An O atom (bonded to 1 In, 1 Ga and 1 Zn at 1.83 to 2.08 Å) in amorphous InGaZnO_x (In/Ga/Zn molar ratio 3/1/2) (pristine, quenched model 7) was studied in r2SCAN with semicore states (remark: such values missed their lab check; a learned potential made the glass), where its ¹⁷O quadrupole coupling constant (C_Q) equals 5.06 MHz.
A surface O atom (bonded to H and Si, and to Al of the adsorbate; donating an H bond to O; 0.1 Å below the adsorbate-free surface's top heavy atom) beside the adsorbed product of the step O-AlMe(OiPr)* + NH3 → O-Al(NH2)(OiPr)* + CH4 (earlier: AlMe2(OiPr) monomer binds at O-H and loses Me as CH4) on OH-terminated α-cristobalite SiO2(101) bearing 4.9 single Si–OH groups per square nanometer (surface concentration Γ = 0.61 nm⁻²) was studied in r2SCAN+rVV10 (remark: the product may have lower forms), where its bond length d(O-H) equals 0.98 angstrom, its bond length d(O-Si) equals 1.69 angstrom, its d(O–Al_ads) equals 1.94 angstrom and its r(H···O) as hydrogen-bond donor equals 2.10 angstrom.
The reaction HfCl4 → HfCl3* + Cl* on bare Cu(110) (1.08 nm² cell) was studied in optB88-vdW//r2SCAN+rVV10 (remark: r2SCAN+rVV10 missed its lab check on barriers; the saddle may be that of another motion), where its activation barrier from the adsorbed state equals 0.54 eV and its E_TS relative to the separated reactants equals -1.21 eV.
Within RPBE//rev-vdW-DF2, an adlayer of atomic Si on Co/Si-terminated CoSi2(110) (1.21 nm² cell) (remark: not checked against measurements; at best metastable in rev-vdW-DF2) is found to have an average formation energy per adsorbed species at 16.5 per square nanometre, relative to SiH4 and H2 in the gas phase of 0.00 eV.
The model's only Si atom bonded to three O and one Ge in the Si0.5Ge0.5 in a stack of SiO2 on Si0.5Ge0.5(001) strained to Si was studied in PBEsol on HSE06 geometries (remark: atoms' shifts narrowly missed their lab check; one small model of the interface; the alloy is an ordered stand-in; the frozen core made Si's shifts 12% too large in test molecules), where its initial-state Si 2p binding-energy shift (relative to the mean line inside the Si0.5Ge0.5) equals 1.65 eV.
Within B2GP-PLYP-D3(BJ)//ωB97X-D3(BJ), the gas-phase reaction e + SbCl → Sb⁺ + Cl + 2e (remark: not checked against measurements; an atom's spin-orbit lowering may be too small) is found to have a thermochemical onset at 0 K of 11.68 eV.
The reaction Zr-O + H2O → Zr-OH + H-O of one molecule with one Zr-O bond in amorphous Zr2Al2O7 (mean over 2 typical bonds) was studied in PBE0-D3(BJ) on r2SCAN+rVV10 geometries (remark: barely checked against measurements; a learned potential made the glass; probably about 0.2 eV too low, to judge by coupled cluster on molecules; the search is unsure in glasses with a metal; many such bonds gave no path; the molecule may have easier ways to react; at some sites the attacked bond doesn't fully break; a higher saddle may lie on the way; at some sites a higher saddle may lie on the way), where its ΔE‡ (relative to the separated gas molecule and glass) equals 1.99 eV.
A substitutional C impurity complexed with an interstitial C atom in Si-I (charge 0, spin 1, about D2d symmetry, nucleus: Si with 4 Si at 2.35 to 2.36 Å, 7.22 Å from the atom with the most spin, mean of 8 alike) was studied in PBEsol on HSE06 geometries, where its atomic spin population (Voronoi partitioning) equals 0.010 electrons.
a 5-layer stack of BN in Ab Ba Ab Ba Ab stacking (anion positions in capital letters, lowest atomic plane first) was studied in r2SCAN+rVV10 (remark: not checked against measurements), where its ⟨φ⟩_2 − ⟨φ⟩_1 (layer averages of the electrostatic potential at the atoms, numbered from the lowest layer) equals 26.2 mV, its 2D electron density gained by layer 2 from layer 1 beneath it equals -0.17 ×10¹² cm⁻², its ⟨φ⟩_3 − ⟨φ⟩_2 (layer averages of the electrostatic potential at the atoms, numbered from the lowest layer) equals 1.9 mV, its 2D electron density gained by layer 3 from layer 2 beneath it equals -0.01 ×10¹² cm⁻², its ⟨φ⟩_4 − ⟨φ⟩_3 (layer averages of the electrostatic potential at the atoms, numbered from the lowest layer) equals -1.9 mV and its 2D electron density gained by layer 4 from layer 3 beneath it equals 0.01 ×10¹² cm⁻².
Within DD-PBE0, interstitial O in amorphous In-Ga-Zn-O with an In:Ga:Zn atomic ratio of 1:1:2 (at a site where it rests at charge 0 as a peroxide ion, with O bonded to Ga at 2.14 Å, Zn at 2.16 Å, In at 2.22 Å, and O bonded to Ga at 1.91 Å, Zn at 2.10 Å, Zn at 2.11 Å, Fermi level at the conduction band minimum, against ½O2) (remark: a learned potential made the glass; not checked against measurements, and a related check on crystals missed; one site in one model) is found to have a formation energy at charge 0 of 1.21 eV and a formation energy at charge -2 of -1.38 eV.
Within PBE0-D3(BJ)//ωB97X-D3(BJ), the dissociation of BCl2(NH2) into BCl(NH2) and Cl in the gas phase (remark: not checked against measurements) is found to have a 0 K bond dissociation energy of 5.10 eV.
Within ωB97X-D3(BJ), gaseous TiCpBr3⁻ (doublet, anion of: tribromo(cyclopentadienyl)titanium) is found to have a min ∠(Br–Ti–Cp) of 113 ° and a largest Br–Ti–Cp(centroid) angle of 122 °.
Within ωB97M-V/C-PCM//B3LYP-D4, the aqueous oxidation of the Si-Si bond of SiH(SiH3)2-SiH3 (a cluster model of silicon) by H2O2 with F⁻ (stepwise oxidation by 1 molar preassociated etchant with 3 added explicit waters) (remark: this method missed its lab check; the change with temperature is unreliable) is found to have a log10(k_Eyring/s⁻¹) per bond at 80 °C with 1 mol/L pre-associated etchant of -4.1.
A freestanding (110) thin film (t = 0.45 nm) of Mo in Im-3m (2-layer slab) was studied in r2SCAN, where its relaxed interlayer spacing d_1,2 (layers numbered from the top) equals 2.013 angstrom.
C on O's site in ZrO2 in Pca21 (on the 4a site with 3 Zr + 1 O neighbours at a mean 2.23 Å, with the pure elements as reservoirs) was studied in HSE06 (remark: not checked against measurements), where its energy of defect formation with the Fermi level at the gap centre equals 7.96 eV, its most stable charge state with the Fermi level at midgap equals 3 e, its formation energy in the +4 charge state with the Fermi level at the valence band maximum equals -2.79 eV, its formation energy in the +3 charge state with the Fermi level at the valence band maximum equals -0.33 eV, its formation energy in the +2 charge state with the Fermi level at the valence band maximum equals 2.58 eV and its formation energy in the 0 charge state with the Fermi level at the valence band maximum equals 8.70 eV.
polar orthorhombic (Pca21) ZrO2 with Gd on 12.5% of the cation sites, Ti on 6.25% of the cation sites and compensating vacancies on 3.12% of the O sites (stress-free, one quasi-random Zr26Gd4Ti2O62 cell) was studied in r2SCAN+rVV10 (remark: the polar phase is strongly distorted), where its mean net Bader charge of Gd equals 2.21 e, its mean net Bader charge of Zr equals 2.68 e, its mean net Bader charge of Ti equals 2.33 e and its mean net Bader charge of O equals -1.34 e.